{"compound": "BST50 (BaSrTi2O6)", "space_group": "Pmm2", "method": "PBEsol", "remark": "doubtful", "hole conductivity effective mass (directional harmonic mean) [m₀]": 1.265}
{"compound": "In2AlGaSSe3", "space_group": "P3m1", "system": "-0.8% uniaxial strain along [1-100]", "method": "PBE+D3(BJ)", "hole conductivity effective mass (directional harmonic mean) [m₀]": 0.263, "strain-induced change in total energy [meV/atom]": 0.382, "axial stress under uniaxial loading (tensile positive) [GPa]": -0.557}
{"compound": "KPbCO3F", "space_group": "P-6m2", "method": "vdW-DF-cx", "hole conductivity effective mass (directional harmonic mean) [m₀]": 0.722}
{"compound": "AlB3N4", "space_group": "Imm2", "system": "at 2 GPa", "method": "PBEsol+D3(BJ)", "remark": "doubtful", "hole conductivity effective mass (directional harmonic mean) [m₀]": 1.136}
{"compound": "Ga3PAs2", "space_group": "I-4m2", "method": "PBEsol", "hole conductivity effective mass (directional harmonic mean) [m₀]": 0.112}
{"compound": "WMoS4", "space_group": "P-6m2", "system": "+1.2% biaxial strain in the (0001) plane", "method": "PBE+D3(BJ)", "hole conductivity effective mass (directional harmonic mean) [m₀]": 0.631, "strain-induced change in total energy [meV/atom]": 4.222, "⟨σ∥⟩ (tension positive) [GPa]": 3.371}
{"compound": "PbSn2C3", "space_group": "P3m1", "method": "PBE", "hole conductivity effective mass (directional harmonic mean) [m₀]": 0.094, "polycrystalline shear modulus in the Voigt-Reuss-Hill approximation [GPa]": 76.95, "Young's modulus (Voigt–Reuss–Hill average) [GPa]": 184.8, "elastic tensor component C11 [GPa]": 221.5, "elastic tensor component C12 [GPa]": 52.19, "elastic tensor component C13 [GPa]": 35.26}
{"compound": "Tl2ClBr", "space_group": "P4/mmm", "method": "LDA", "hole conductivity effective mass (directional harmonic mean) [m₀]": 0.286, "polycrystalline shear modulus in the Voigt-Reuss-Hill approximation [GPa]": 13.49, "Young's modulus (Voigt–Reuss–Hill average) [GPa]": 35.86, "elastic tensor component C11 [GPa]": 53.41, "elastic tensor component C12 [GPa]": 25.96}
{"compound": "B5P3As2", "space_group": "R3m", "system": "+3% (0001) biaxial strain", "method": "LDA", "hole conductivity effective mass (directional harmonic mean) [m₀]": 0.267, "strain-induced change in total energy [meV/atom]": 27.32, "⟨σ∥⟩ (tension positive) [GPa]": 11.38}
{"compound": "tin monoxide (SnO)", "space_group": "Cmce", "method": "LDA", "hole conductivity effective mass (directional harmonic mean) [m₀]": 0.965}
{"compound": "Si3GeO8", "space_group": "Pmmm", "method": "GLLB-SC", "hole conductivity effective mass (directional harmonic mean) [m₀]": 1.418}
{"compound": "BaPbTi2O6", "space_group": "Amm2", "system": "-0.75% biaxial strain in the (001) plane", "method": "PBE", "remark": "doubtful", "hole conductivity effective mass (directional harmonic mean) [m₀]": 1.458}
{"compound": "lithium orthotellurate (Li6TeO6)", "space_group": "R-3", "system": "+3.6% biaxial strain parallel to (0001), zero out-of-plane strain", "method": "PBEsol", "remark": "doubtful", "hole conductivity effective mass (directional harmonic mean) [m₀]": 7.003}
{"compound": "Al4PAsSb2", "space_group": "Cm", "system": "in the Ga4PAsSb2 lattice", "method": "PBEsol", "remark": "doubtful", "hole conductivity effective mass (directional harmonic mean) [m₀]": 0.230}
{"compound": "Sc3InAl2N6", "space_group": "C2", "system": "-1% uniaxial strain parallel to [001]", "method": "rev-vdW-DF2", "hole conductivity effective mass (directional harmonic mean) [m₀]": 0.535}
{"compound": "RbLiTa2O6", "space_group": "Fm-3m", "system": "pressure: 5 GPa", "method": "AM05", "remark": "doubtful", "hole conductivity effective mass (directional harmonic mean) [m₀]": 1.445}
{"compound": "MgGaAlSe4", "space_group": "I-4", "system": "at 1 GPa", "method": "AM05", "hole conductivity effective mass (directional harmonic mean) [m₀]": 0.644}
{"compound": "Mo4SeTe7", "space_group": "P3m1", "system": "+1% uniaxial strain along [1-100], other dimensions held", "method": "rev-vdW-DF2", "hole conductivity effective mass (directional harmonic mean) [m₀]": 1.376, "strain-induced change in total energy [meV/atom]": 0.881, "axial stress under uniaxial loading (tensile positive) [GPa]": 1.233}
{"compound": "Sn7GeO8", "space_group": "Cm", "method": "r2SCAN", "hole conductivity effective mass (directional harmonic mean) [m₀]": 0.978}
{"compound": "Sc2GaAlO6", "space_group": "Cm", "method": "GLLB-SC", "remark": "doubtful", "hole conductivity effective mass (directional harmonic mean) [m₀]": 2.507}
{"compound": "Cu2AlGaO4", "space_group": "Imm2", "method": "PBEsol", "remark": "doubtful", "hole conductivity effective mass (directional harmonic mean) [m₀]": 2.216}
{"compound": "lead selenide (PbSe)", "system": "atomically thin sheet", "method": "LDA", "hole conductivity effective mass (directional harmonic mean) [m₀]": 0.113}
{"compound": "half-Heusler lithium zinc phosphide", "method": "PBE", "hole conductivity effective mass (directional harmonic mean) [m₀]": 0.222}
{"compound": "PbCaZr2O6", "space_group": "P4/mmm", "method": "LAK", "remark": "doubtful", "hole conductivity effective mass (directional harmonic mean) [m₀]": 1.855}
{"compound": "GeHf2O6", "space_group": "C222", "method": "PBE", "remark": "doubtful", "hole conductivity effective mass (directional harmonic mean) [m₀]": 2.784}
{"compound": "PbCd4Se5", "space_group": "Imm2", "system": "-0.75% (010) biaxial strain", "method": "PBE", "hole conductivity effective mass (directional harmonic mean) [m₀]": 2.316, "strain-induced change in total energy [meV/atom]": 0.663, "⟨σ∥⟩ (tension positive) [GPa]": -0.356}
{"compound": "Sc3GaO6", "space_group": "R3", "method": "PBEsol", "remark": "doubtful", "hole conductivity effective mass (directional harmonic mean) [m₀]": 1.513}
{"compound": "wurtzite aluminum nitride", "space_group": "P63mc", "method": "r2SCAN+D3(BJ)", "hole conductivity effective mass (directional harmonic mean) [m₀]": 0.684}
{"compound": "zinc blende ZnS", "system": "-1.2% (001) biaxial strain", "method": "r2SCAN", "hole conductivity effective mass (directional harmonic mean) [m₀]": 0.395, "measured": "unstrained ZnS (zincblende, F-43m): hole mass 0.59 m_e (300 K)"}
{"compound": "BaGe6N8", "space_group": "Imm2", "method": "r2SCAN", "hole conductivity effective mass (directional harmonic mean) [m₀]": 1.296}
{"compound": "Pb2ZrTiO6", "space_group": "P4/mbm", "method": "PBEsol", "hole conductivity effective mass (directional harmonic mean) [m₀]": 0.565, "E − E(I4/m ordering) [meV/atom]": 6.879}
{"compound": "lithium aluminum hydride (LiAlH4)", "space_group": "I41/a", "system": "uniaxial strain ∥ [001]: +2%, transverse dimensions constant", "method": "LAK", "hole conductivity effective mass (directional harmonic mean) [m₀]": 3.088, "strain-induced change in total energy [meV/atom]": 0.117, "axial stress under uniaxial loading (tensile positive) [GPa]": 0.458}